{"compound": "KYTe2", "space_group": "R-3m", "method": "Boltzmann equation in r²SCAN", "relative coherence contribution to the lattice thermal conductivity at 300 K (BTE, r2SCAN) [%]": 2.55, "r2SCAN Boltzmann-transport lattice thermal conductivity anisotropy (highest/lowest direction) at 300 K": 1.87, "κ_lat along the lowest-conductivity axis (T = 300 K, r²SCAN) [W/(m·K)]": 2.04, "mean relative phonon linewidth at 300 K (BTE, r2SCAN) [%]": 1.46, "directionally averaged lattice thermal conductivity κ_L at 300 K from the r2SCAN phonon BTE [W/(m·K)]": 3.23}